First-principles data

Crystal & Symmetry & Case & observed & Theory & Remark & Result \\
\hline
trigonal ordered Ga0.5Al0.5P0.5As0.5 & P3m1 & +1.5% equibiaxial strain in (0001) & - & HSE & - & CBM effective mass 0.13 mₑ \\
hexagonal RuSiZr & P-62m & +4.5% strain along the [11-20] axis, no transverse cell relaxation & unstrained RuSiZr (Fe2P type, P-62m): band gap 0 eV (a metal, no gap) & WC & - & computed band gap 0.00 eV \\
hexagonal OSc2Ti & P63/mmc & (0001) in-plane biaxial strain of +2%, no out-of-plane cell relaxation & - & r²SCAN & - & nearest-neighbor distance averaged over all atoms 2.474 Å; smallest first-neighbour distance of oxygen 2.279 Å; distance from oxygen to the furthest atom in its first coordination sphere 2.279 Å \\
monoclinic LiMgNaSe4Zr & P2/m & - & - & revPBE0 & - & computed minimum direct energy gap 2.083 eV \\
tetragonal scheelite lutetium niobate & - & +2.4% equibiaxial strain in (001) & - & HSE & doubtful: two programs disagree under PBEsol & E_strain 14.08 meV/atom \\
LiNbO3-type magnesium metatitanate & R3c & +1% equibiaxial strain in (0001) & - & rigid-ion Morse (force field) & - & E_strain 2.410 meV/atom; mean in-plane stress σ∥ (positive = tensile) 3.736 GPa \\
cubic CLu3Sn & Pm-3m & - & - & PET-OMat-S (machine-learned potential) & - & shear modulus (VRH average) 68.06 GPa; Young's modulus E in the Hill approximation 162.8 GPa; second-order elastic constant C11 197.8 GPa; second-order elastic constant C12 35.12 GPa; second-order elastic constant C44 60.42 GPa; isotropic Poisson ratio (VRH) 0.196 \\
tetragonal Ge2RuV5 & P-4m2 & uniaxially strained by -1.6% along [100] & - & HSE03 & - & near-Fermi-level density of states (DOS, window half-width ≈ 0.2 eV) 0.415 states/eV per atom; E_strain 3.712 meV/atom; uniaxial stress (tension positive) -5.849 GPa \\